## tetragonal Mg8Ag [I4/mmm]
HSE06, intrinsic part, bands filled at 300 K results
remark: two meshes differ by 20
spin Hall conductivity in HSE06 with the spin along its own flow: 9 ħ/e S/cm